Simulation summary

an O vacancy with added H near the interface of SiO2 on the polar faces of GaN, 0.7 Å into the amorphous SiO2 from interface 1, the Ga face, (0001), of GaN against SiO2; HSE06 hybrid DFT (remark: one site in one model; this method missed its lab check); isotropic Ga-69 hyperfine coupling constant of the atom with the largest spin density, charge state 0 3095.5 MHz
near-interfacial nitrogen vacancy in the Al2O3/GaN(0001) system, 6.1 Å into the GaN from interface 2, the N face, (000-1), of GaN against Al2O3, at a site bonded to 4 Ga; HSE06 hybrid DFT (remark: one site in one model; this method missed its lab check); isotropic Ga-69 hyperfine coupling constant of the atom with the largest spin density, charge state 0 847.1 MHz